RbInCrBr6 in P312
functional: HSE06
calculated minimum vertical gap between the valence and conduction bands: 0.92 eV

Ba₂RhIn in Amm2
functional: r2SCAN
n(In 5p) per atom summed over filled states: 2.7
centre of gravity of the occupied In 5p states with respect to the Fermi energy: -1.65 eV

CsPrSiTe₄ in P2₁/m
functional: r2SCAN+rVV10
n(Cs 5p) per atom summed over filled states: 6.0
centre of gravity of the occupied Cs 5p states with respect to the top of the valence band: -8.62 eV
n(Pr 5d) per atom summed over filled states: 1.9
n(Si 3p) per atom summed over filled states: 2.5
n(Te 5s) per atom summed over filled states: 1.8
centre of gravity of the occupied Te 5s states with respect to the top of the valence band: -10.54 eV

Y₂RuIr₃Ge₄ in P4̄m2
functional: r2SCAN
ρ × λ (worst axis): 47.0 ×10⁻¹⁶ Ω m²

C₁₄H₂₀FNOS in P2₁
functional: r2SCAN+rVV10 shifted to the HSE06 gap
refractive index at 589 nm approximately along c*: 1.63
n(589 nm) at 7° from the a axis: 1.73
refractive index along the b axis at 589 nm: 1.73

Tl₄OBrCl in P2₁/m
functional: r2SCAN+rVV10
Br quadrupolar coupling constant C_Q (absolute value): 40.1 MHz
Br NQR frequency ν_NQR (highest line): 21.3 MHz
EFG V_zz (Cl): 1.31 ×10²¹ V/m²
Cl-site field-gradient asymmetry parameter: 0.29
Cl quadrupolar coupling constant C_Q (absolute value): 2.59 MHz
Cl NQR frequency ν_NQR (highest line): 1.31 MHz

MgInAlO₄ in P4₁22
functional: HSE06
calculated minimum vertical gap between the valence and conduction bands: 4.16 eV
calculated fundamental gap including spin–orbit effects: 4.16 eV

C₁₀H₁₀Li₂O₈S₂ in P2₁/c
functional: r2SCAN+rVV10
second-order elastic constant C11: 70.9 GPa
second-order elastic constant C12: 14.7 GPa
second-order elastic constant C13: 12.3 GPa
second-order elastic constant C22: 42.3 GPa
second-order elastic constant C23: 17.4 GPa
second-order elastic constant C33: 40.4 GPa

BaMgSbH in P3m1
functional: r2SCAN+rVV10 shifted to the HSE06 gap
calculated absorption onset energy minus bandgap: 0.49 eV
absorption threshold for vertical transitions at α = 10 μm⁻¹: 2.84 eV
α_direct at λ = 589 nm: 0.00 per μm
ideal solar cell efficiency η (thickness L = 0.5 μm, direct absorption): 6.3 %

beta-silver(I) carbonate
functional: r2SCAN
distance to the convex hull: 28 meV atom⁻¹
E_coh: 4.47 eV per atom
crystallographic density D_x: 5.96 g/cc
lab value: Ag2CO3 (P21/m): density = 6077 kg/m³ (298 K)

Ti₆CoPd₅ in C2/m
functional: r2SCAN
avg. Bader charge (Ti): 1.28 e
avg. Bader charge (Co): -1.17 e
avg. Bader charge (Pd): -1.30 e

Na₃MnRh₃S₈ in R3̄m
functional: HSE06
calculated bandgap energy: 1.34 eV

SrSeO4 in Cmce
functional: r2SCAN
closest Se–O contact distance: 1.64 Å
closest Sr–O contact distance: 2.52 Å

Y6ZnIn in I4/mmm
functional: r2SCAN
Y 4d projected DOS at the Fermi level (states/eV per Y atom): 0.52
Zn 3d projected DOS at the Fermi level (states/eV per Zn atom): 0.008
In 5s projected DOS at the Fermi level (states/eV per In atom): 0.031
In 5p projected DOS at the Fermi level (states/eV per In atom): 0.19

Rb₂CoPdCl₆ in R3̄m
functional: r2SCAN+U
n(Rb 4p) per atom summed over filled states: 6.0
centre of gravity of the occupied Rb 4p states with respect to the top of the valence band: -9.12 eV
n(Co 3d) per atom summed over filled states: 7.3
centre of gravity of the occupied Co 3d states with respect to the top of the valence band: -3.36 eV
n(Pd 4d) per atom summed over filled states: 8.6
centre of gravity of the occupied Pd 4d states with respect to the top of the valence band: -2.10 eV

Zr₆CoCu in I4/mmm
functional: r2SCAN
net magnetization: 0.13 μ_B/atom